## P21/c monoclinic phase of Hf0.5Zr0.5O2 with Mn dopants at 3.12% of cation sites and charge-neutralizing O vacancies at 1.56% of sites, stress-free, one quasi-random Zr16Hf15MnO63 cell
r2SCAN+rVV10 results
remark: not checked against measurements
shortest edge of the pseudocubic cell: 5.116 Å
middle edge of the pseudocubic cell: 5.201 Å
longest edge of the pseudocubic cell: 5.282 Å